Calculated properties

gaseous GeMe3(SMe), name: (methanethiolato)trimethylgermane | ωB97M-V//ωB97X-D3(BJ) (remark: not checked against measurements) | vertical ionization energy: 8.46 eV | adiabatic ionization energy: 8.17 eV
tetragonal lead titanium oxide, Siᵢ | HSE06 (remark: a lower state may be missing; this method missed its lab check on levels) | emission width at 300 K (hole capture at charge +3): 0.60 eV
anatase (titania), Va_O, in its lowest form at each charge | HSE06 (remark: not checked against measurements) | lowest principal value of the elastic dipole (positive if it expands the crystal) (charge +2, Fermi level at the valence band top): 4.7 eV | middle principal value of the elastic dipole (positive if it expands the crystal) (charge +2, Fermi level at the valence band top): 12.4 eV | highest principal value of the elastic dipole (positive if it expands the crystal) (charge +2, Fermi level at the valence band top): 19.0 eV
the aqueous cleavage of the Sn-O bond of Sn(CH3)(OH)2-OSn(OH)2CH3 (a cluster model of a tin-oxo resist) by HF, 3 further explicit waters, etchant at 1 mol/L, an alternative to the lowest path found, a path on which the metal first binds the new group | LC-ωPBE-D3(BJ)/SMD//B3LYP-D4 (remark: this method missed its lab check; rough, as a constrained structure stands in for a saddle; the metal has fewer neighbors than in many solids, so may react far more easily than its film; the metal may hold too few waters; ωB97M-V's barriers on metals are below measured ones; forms with a further bridge, which can be much lower, were left out) | Gibbs energy barrier at 25 °C (largest rise from the reactants or any minimum reached first): 49.5 kJ/mol
In-substituted 3C-SiC (F-43m) at a doping level of 1.8×10²¹ atoms/cm³ (3.7% of C lattice positions), periodic array of neutral dopants, at the undoped r2SCAN lattice, no spin-orbit coupling | LAK on r²SCAN geometries (remark: not checked against measurements) | calculated mean energy of the lowest majority-spin impurity band in the gap (above the valence band edge): 1.27 eV | calculated bottom of the lowest majority-spin impurity band in the gap (above the valence band edge): 0.84 eV | calculated top of the lowest majority-spin impurity band in the gap (above the valence band edge): 2.31 eV | filling of the lowest majority-spin impurity band in the gap: 100 % | share on In of the lowest majority-spin impurity band in the gap: 34 % | share on In's neighbors of the lowest majority-spin impurity band in the gap: 29 %
Cu substituting for Co at the coincidence interface of Si-terminated CoSi2(111) with β-Si3N4(0001), one solute atom per 0.49 nm², matched at 4:1 surface cells, rotated by 0°, Si3N4 strained by -1.2% and -1.2% | PBEsol (remark: the same calculation in r2SCAN missed its lab check; an idealized interface, with no sites tried inside the Si3N4; the fracture surfaces are metastable) | Rice-Wang change in the work of separation per solute atom (negative if embrittling) (solute on the CoSi2 fracture surface): -0.13 eV
corundum (aluminium oxide), Si_Al-Hᵢ associate, charge 0, atom: O with 3 Al at 1.74 to 1.82 Å and 1 O at 2.27 Å, 1.8 Å from the defect | r²SCAN ΔSCF (remark: such values missed their lab check) | core-level O 1s binding-energy shift (relative to the perfect crystal): -1.78 eV | initial-state part of the O 1s shift (relative to the perfect crystal): -1.89 eV | final-state (screening) part of the O 1s shift (relative to the perfect crystal): 0.11 eV
amorphous InGaZnO₄ quenched at 3 K/ps, 11 non-hydroxyl O atoms (those within 4 Å of the defect) at interstitial H (charge +1; as a hydroxyl; nearest metals Ga at 2.5 Å, Ga at 2.5 Å, In at 2.7 Å, In at 2.7 Å and In at 3.0 Å) | r²SCAN (remark: not checked against measurements; a learned potential made the glass; without the cell's charged background, about 0.2 eV higher per unit of positive charge) | mean initial-state O 1s binding-energy shift (relative to the same atoms without the defect): 0.09 eV
lone Zn atom on a substrate-free pristine 1H-WSe₂ single layer, where it lands | r²SCAN+rVV10 (remark: this method missed its lab check) | distance from the sheet's mid-plane: 4.54 Å
uncovered (110) face of molybdenum, surface Mo atom (bonded to 10 Mo, and to N of the adsorbate; 0.1 Å above the adsorbate-free surface's top heavy atom) beside intact adsorbed SiMe3(NHSiMe3), coverage 0.89 per nm² | PBEsol ΔSCF on r²SCAN+rVV10 geometries (remark: its lab check passed, but had no case like this) | core-level Mo 3d5/2 binding energy (from the Fermi level, calibrated to one measured line): 227.80 eV | core-level Mo 3d5/2 binding-energy shift (relative to the substrate's own line): -0.09 eV
SiMe2(NMe2)2 adsorbed on bare CoSi2(111), ending in a Si-Co-Si trilayer, coverage 0.91 per nm², intact | r²SCAN+rVV10 | net Bader charge on the adsorbate: -0.09 e | work function change on adsorption: -2.29 eV
H-covered Ge(111), reaction Si3H8(g) + H* → Si2H5* + SiH4(g) (exchange with a surface group; the molecule's Si atom gives one of its own H atoms to the leaving group, and takes the surface's) at a surface Ge atom, 1.25 nm² cell | ωB97M-V//r²SCAN+rVV10 (remark: not checked against measurements) | adsorption energy before reaction (negative if bound): -0.40 eV | reaction energy (from the separated reactants to the separated products): -0.58 eV | reaction energy (from the separated reactants to the adsorbed products, before desorption): -0.80 eV | desorption energy of the gaseous product: 0.22 eV